First-principles data

According to PBEsol (partly with r2SCAN force constants) + T-matrix and Boltzmann transport, a Co atom occupying an In lattice site in ZnInGaO4 (#160) (ordered model, neutral, averaged over directions) (remark: the same calculation in r2SCAN missed its lab check; the real, disordered material conducts heat much less well) has a number density of defects degrading the 300 K lattice thermal conductivity by 10% of 1.4e+20 cm⁻³.
According to r2SCAN+rVV10, octafluorocyclobutane adsorbed on α-cristobalite SiO2(101) with 2.4 OSiMe3 and 2.4 OH per nm² (coverage 0.61 per nm², intact) (remark: distant slab atoms move, so it may depend on the cell's size; one of several forms of this termination) has an E_def,surf of 0.22 eV, an E_def(adsorbate) of 0.01 eV, an interaction energy of the deformed adsorbate and surface of -0.58 eV and a change in nonlocal dispersion energy on adsorption of -0.49 eV.